Compound  Symmetry  Functional  Result
trigonal CaAt2 (calcium astatide)  No. 164  r2SCAN+rVV10  shortest Ca–At distance 3.23 angstrom
Zr2Ni14Si3  R-3m  r2SCAN  shortest Ni–Si distance 2.31 angstrom; Ni–Ni nearest-neighbor distance 2.38 angstrom; shortest Zr–Ni distance 2.83 angstrom
orthorhombic CuGa2Y3  No. 62  r2SCAN  shortest Cu–Ga distance 2.55 angstrom; shortest Y–Cu distance 2.94 angstrom
PrNb3O9  P21/c  r2SCAN  shortest Nb–O distance 1.79 angstrom; shortest Pr–O distance 2.46 angstrom
In2SbAs  P-4m2  r2SCAN+rVV10  shortest In–As distance 2.67 angstrom; shortest In–Sb distance 2.79 angstrom
trigonal Cl6RuTlZn  No. 149  r2SCAN+rVV10  shortest Ru–Cl distance 2.36 angstrom; shortest Zn–Cl distance 2.45 angstrom; shortest Tl–Cl distance 3.13 angstrom
monoclinic O5Os2  No. 15  r2SCAN  shortest Os–O distance 1.85 angstrom
orthorhombic CoFe3Rh2  No. 65  r2SCAN  shortest Fe–Co distance 2.48 angstrom; shortest Fe–Rh distance 2.53 angstrom
Hf2TaInC2  P63/mmc  r2SCAN  shortest Hf–C distance 2.22 angstrom; shortest Ta–C distance 2.29 angstrom; shortest Hf–In distance 3.12 angstrom
trigonal CsI6LiTe  No. 149  r2SCAN+rVV10  shortest Li–I distance 2.94 angstrom; shortest Te–I distance 2.96 angstrom; shortest Cs–I distance 3.78 angstrom
orthorhombic Hf5Ru6Zn  No. 71  r2SCAN  shortest Hf–Ru distance 2.68 angstrom; shortest Ru–Zn distance 2.77 angstrom
YCoCuSi2  I-4m2  r2SCAN  shortest Co–Si distance 2.34 angstrom; shortest Cu–Si distance 2.34 angstrom; shortest Y–Si distance 3.02 angstrom
rhombohedral Al6Ga12W  No. 148  r2SCAN  shortest Ga–Al distance 2.58 angstrom; Ga–Ga nearest-neighbor distance 2.59 angstrom; shortest W–Al distance 2.75 angstrom
tetragonal Hf3Sb  No. 82  r2SCAN  shortest Hf–Sb distance 2.86 angstrom
tetragonal Au2PtSc  No. 139  r2SCAN  Au–Au nearest-neighbor distance 2.81 angstrom; shortest Sc–Pt distance 2.81 angstrom
monoclinic Ba2In2Rh  No. 12  r2SCAN  shortest Rh–In distance 2.74 angstrom; shortest Ba–Rh distance 3.32 angstrom
PdTh2Se4  Fdd2  r2SCAN+rVV10  shortest Pd–Se distance 2.52 angstrom; shortest Th–Se distance 2.94 angstrom
hexagonal ZrS (zirconium monosulfide)  No. 194  r2SCAN  shortest Zr–S distance 2.64 angstrom
tetragonal IrLaSn5  No. 123  r2SCAN  shortest Ir–Sn distance 2.80 angstrom; shortest La–Sn distance 3.33 angstrom
tetragonal Ge2MnO7Ra2  No. 113  r2SCAN+U  shortest Ge–O distance 1.73 angstrom; shortest Mn–O distance 2.06 angstrom; shortest Ra–O distance 2.76 angstrom
tetragonal P3SiTi2  No. 115  r2SCAN  shortest Si–P distance 2.37 angstrom; shortest Ti–P distance 2.57 angstrom
rhombohedral Bi2InMgO6  No. 146  r2SCAN  shortest Mg–O distance 2.06 angstrom; shortest In–O distance 2.13 angstrom; shortest Bi–O distance 2.24 angstrom
cubic Au3Co4O12Y  No. 204  r2SCAN+U  shortest Co–O distance 1.93 angstrom; shortest Au–O distance 2.00 angstrom; shortest Y–O distance 2.49 angstrom
monoclinic Co3Er2Si5  No. 15  r2SCAN  shortest Co–Si distance 2.23 angstrom; shortest Er–Si distance 2.83 angstrom
AgPuI4  P2/m  r2SCAN+rVV10  shortest Ag–I distance 3.03 angstrom; shortest Pu–I distance 3.06 angstrom
La2Rh4Ge3Si  P-4m2  r2SCAN  shortest Rh–Ge distance 2.46 angstrom; shortest Rh–Si distance 2.46 angstrom; shortest La–Ge distance 3.24 angstrom
triclinic CaFeLa2O6  No. 2  r2SCAN+U  shortest Fe–O distance 1.88 angstrom; shortest Ca–O distance 2.24 angstrom; shortest La–O distance 2.39 angstrom
tetragonal GaNi5Pt2Si2  No. 127  r2SCAN  shortest Ni–Si distance 2.31 angstrom; shortest Pt–Si distance 2.38 angstrom; shortest Ni–Ga distance 2.51 angstrom
monoclinic MnNpTe4Tl2  No. 10  r2SCAN+rVV10  shortest Mn–Te distance 2.95 angstrom; shortest Np–Te distance 3.02 angstrom; shortest Tl–Te distance 3.37 angstrom
tetragonal Al3MgNi4  No. 123  r2SCAN  shortest Ni–Al distance 2.43 angstrom; shortest Mg–Ni distance 2.68 angstrom
orthorhombic NiRh2Zn8  No. 71  r2SCAN  shortest Ni–Zn distance 2.50 angstrom; Zn–Zn nearest-neighbor distance 2.51 angstrom; shortest Rh–Zn distance 2.55 angstrom
Ba5GeBr5  C2/m  r2SCAN+rVV10  shortest Ba–Ge distance 3.18 angstrom; shortest Ba–Br distance 3.28 angstrom